First-principles data

Tb3CuSnSe7 (P63) by r2SCAN => K0 55 GPa
YTe3 (yttrium tritelluride) (Cmcm) by r2SCAN+rVV10 => K0 46 GPa
C12H12Ag2N8Zn (P-42_1c) by r2SCAN+rVV10 => inverse volume compressibility 22.1 GPa
Cl5F (Cm) by r2SCAN+rVV10 => electron effective mass 7.80 m₀
PdNi3Zr2HfAs4 (Pm) by r2SCAN => ΔHf -0.84 eV atom⁻¹
Ba2Pd3Ga4Sn (P-4m2) by r2SCAN => electronic DOS at the Fermi energy 0.55 per eV per atom
C6H4CuN2O10 (C2/c) by r2SCAN+rVV10 => NN O–H separation 0.97 Å, NN O–N separation 1.23 Å, NN C–O separation 1.24 Å, NN C–C separation 1.40 Å, NN Cu–O separation 1.97 Å
Y2Rh5Ga2Sb (P4/mbm) by r2SCAN => N(EF) with SOC 0.28 per eV per atom
AlCu5Pt2 (Pbam) by r2SCAN => ε2^inter(0.5 eV) 86, ε2^inter(0.75 eV) 73, ε2^inter(1 eV) 46, ε2^inter(1.25 eV) 30, ε2^inter(1.5 eV) 23, ε2^inter(2 eV) 15
WRuB (Pnma) by r2SCAN => W-5d N(EF) per eV per W atom 0.55, Ru-4d N(EF) per eV per Ru atom 0.53, B-2p N(EF) per eV per B atom 0.12
Pb4O2SCl2 (C2/m) by r2SCAN+rVV10 => electron effective mass along the b axis 0.23 m₀, electron effective mass me* at 19° from c 0.24 m₀, electron mass in a direction 19° away from the perpendicular to the b–c plane 0.56 m₀
Cd3CaCs4F12 (Im-3m) by r2SCAN => density-of-states mass of conduction electrons 0.51 m₀, effective density of states at the conduction band edge at room temperature 9.1e+18 per cm³, energy distance from the lowest conduction band to the next 2.15 eV, effective mass of holes 1.2 m₀, valence-band density-of-states effective mass 1.1 m₀, Nv at room temperature 3e+19 per cm³
Ni11HfP (C2/m) by r2SCAN => electric field gradient (EFG) Vzz at hafnium nuclei 9.70 ×10²¹ V/m², ηQ(Hf) 0.35, Hf quadrupolar coupling constant CQ (absolute value) 790 MHz, highest Hf NQR frequency 167 MHz, electric field gradient (EFG) Vzz at phosphorus nuclei -4.48 ×10²¹ V/m², ηQ(P) 0.42
Ir3Zr5Y2 (Cmc2_1) by r2SCAN => average Y Bader charge 1.45 e, average Zr Bader charge 1.19 e, average Ir Bader charge -2.95 e
Co2NiBaF8 (P-1) by r2SCAN+U => C44 24.9 GPa, C55 29.2 GPa, C66 44.9 GPa, C14 6.8 GPa, C15 -13.1 GPa, C16 10.0 GPa
AuBiK2Cl6 (P1) by r2SCAN+rVV10 => electron effective mass 1.40 m₀